Computed values

GaAs0.375P0.625/In0.25Al0.75P0.8125Sb0.1875 on GaAs(001) by HSE06 + spin-orbit coupling => electron barrier from the first layer into the second -0.205 eV, hole barrier from the first layer into the second 0.203 eV, calculated first layer's gap 1.682 eV, calculated second layer's gap 1.680 eV
Zn0.875Mg0.125Se/MgS heterostructure, pseudomorphic on GaAs(001) by HSE06 + spin-orbit coupling => electron barrier from the first layer into the second 0.553 eV, hole barrier from the first layer into the second 1.563 eV, calculated first layer's gap 2.418 eV, calculated second layer's gap 4.534 eV
Ba0.5Pb0.5HfO3/PbZr0.5Ti0.5O3 heterostructure, pseudomorphic on PbZr0.5Ti0.5O3(001) by a dielectric-dependent hybrid + spin-orbit coupling (remark: this method failed a lab check: barrier for electrons) => electron barrier from the first layer into the second -0.388 eV
Al0.9375Ga0.0625As/Ge heterostructure, pseudomorphic on Ge(110) by HSE06 + spin-orbit coupling (remark: this method failed a lab check: barrier for electrons) => electron barrier from the first layer into the second -0.041 eV
Si0.0625Ge0.9375/Si0.5625Ge0.4375 heterostructure, pseudomorphic on Si0.0625Ge0.9375(001) by HSE06 + spin-orbit coupling => electron barrier from the first layer into the second -0.396 eV, hole barrier from the first layer into the second 0.288 eV, calculated first layer's gap 0.783 eV, calculated second layer's gap 0.675 eV
Al0.5625Ga0.4375As0.375P0.625/In0.3125Al0.6875P on GaP(001) by HSE06 + spin-orbit coupling => electron barrier from the first layer into the second -0.159 eV, hole barrier from the first layer into the second 0.238 eV, calculated first layer's gap 1.904 eV, calculated second layer's gap 1.983 eV
In0.875Al0.125As/InP heterostructure, pseudomorphic on InP(001) by HSE06 + spin-orbit coupling => electron barrier from the first layer into the second 0.295 eV, hole barrier from the first layer into the second 0.490 eV, calculated first layer's gap 0.600 eV, calculated second layer's gap 1.384 eV
CdS0.4375Se0.5625/CdS0.375Se0.0625Te0.5625 on GaSb(001) by HSE06 + spin-orbit coupling => electron barrier from the first layer into the second 0.271 eV, hole barrier from the first layer into the second -0.652 eV, calculated first layer's gap 1.574 eV, calculated second layer's gap 1.193 eV
BiGaO3/KTaO3 heterostructure, pseudomorphic on BiGaO3(001) by a dielectric-dependent hybrid + spin-orbit coupling (remark: this method failed a lab check: barrier for electrons) => electron barrier from the first layer into the second -0.403 eV
InP/In0.875Al0.125P heterostructure, pseudomorphic on InP(110) by HSE06 + spin-orbit coupling => electron barrier from the first layer into the second 0.129 eV, hole barrier from the first layer into the second 0.024 eV, calculated first layer's gap 1.384 eV, calculated second layer's gap 1.537 eV
Si0.90625Ge0.09375/Si0.5625Ge0.4375 on Si(001) by HSE06 + spin-orbit coupling => electron barrier from the first layer into the second 0.125 eV, hole barrier from the first layer into the second -0.355 eV, calculated first layer's gap 1.046 eV, calculated second layer's gap 0.816 eV
In0.5625Ga0.4375As/AlAs0.5Sb0.5 heterostructure, pseudomorphic on AlAs0.5Sb0.5(110) by HSE06 + spin-orbit coupling => electron barrier from the first layer into the second 0.948 eV, hole barrier from the first layer into the second 0.072 eV, calculated first layer's gap 0.556 eV, calculated second layer's gap 1.575 eV
Al0.125Ga0.875As/GaAs on GaAs(001) by HSE06 + spin-orbit coupling => electron barrier from the first layer into the second -0.062 eV, hole barrier from the first layer into the second -0.073 eV, calculated first layer's gap 1.439 eV, calculated second layer's gap 1.304 eV
ZnS0.625Se0.1875Te0.1875/ZnS0.1875Se0.8125 heterostructure, pseudomorphic on GaAs(001) by HSE06 + spin-orbit coupling => electron barrier from the first layer into the second -0.089 eV, hole barrier from the first layer into the second 0.133 eV, calculated first layer's gap 2.354 eV, calculated second layer's gap 2.399 eV
Hg0.4375Cd0.25Mg0.3125Te/Cd0.9375Mg0.0625Te heterostructure, pseudomorphic on CdTe(001) by HSE06 + spin-orbit coupling => electron barrier from the first layer into the second 0.334 eV, hole barrier from the first layer into the second 0.079 eV, calculated first layer's gap 0.946 eV, calculated second layer's gap 1.359 eV
In0.5625Al0.4375As/Al0.375Ga0.625As0.3125Sb0.6875 heterostructure, pseudomorphic on InP(001) by HSE06 + spin-orbit coupling => electron barrier from the first layer into the second 0.557 eV, hole barrier from the first layer into the second -0.686 eV, calculated first layer's gap 1.293 eV, calculated second layer's gap 1.163 eV
Al0.125Ga0.875N/Al0.6875Ga0.3125N on GaN(0001) by HSE06 + spin-orbit coupling => electron barrier from the first layer into the second 0.683 eV, calculated first layer's gap 3.466 eV, calculated second layer's gap 4.447 eV
Al0.125Ga0.875N/Al0.25Ga0.75N heterostructure, pseudomorphic on GaN(0001) by HSE06 + spin-orbit coupling => electron barrier from the first layer into the second 0.141 eV, calculated first layer's gap 3.466 eV, calculated second layer's gap 3.683 eV
In0.5625Al0.4375As0.5P0.5/AlAs heterostructure, pseudomorphic on GaAs(001) by HSE06 + spin-orbit coupling => electron barrier from the first layer into the second -0.107 eV, hole barrier from the first layer into the second 0.206 eV, calculated first layer's gap 1.873 eV, calculated second layer's gap 1.971 eV
In0.75Ga0.25As0.8125P0.1875/InP on InP(001) by HSE06 + spin-orbit coupling => electron barrier from the first layer into the second 0.336 eV, hole barrier from the first layer into the second 0.419 eV, calculated first layer's gap 0.630 eV, calculated second layer's gap 1.384 eV
GaAs/In0.0625Al0.9375As0.625P0.375 on GaAs(001) by HSE06 + spin-orbit coupling => electron barrier from the first layer into the second 0.002 eV, hole barrier from the first layer into the second 0.674 eV, calculated first layer's gap 1.304 eV, calculated second layer's gap 1.980 eV
β-Ga2O3/β-AlIn0.25Ga0.75O3 on β-Ga2O3(010) by a dielectric-dependent hybrid + spin-orbit coupling => electron barrier from the first layer into the second 0.623 eV, calculated first layer's gap 5.041 eV, calculated second layer's gap 5.733 eV
SrTiO3/PbSnO3 heterostructure, pseudomorphic on KTaO3(001) by a dielectric-dependent hybrid + spin-orbit coupling (remark: this method failed a lab check: barrier for electrons) => electron barrier from the first layer into the second 0.027 eV
LaIn0.5Y0.5O3/SrHfO3 on SrHfO3(001) by a dielectric-dependent hybrid + spin-orbit coupling (remark: this method failed a lab check: barrier for electrons) => electron barrier from the first layer into the second -0.357 eV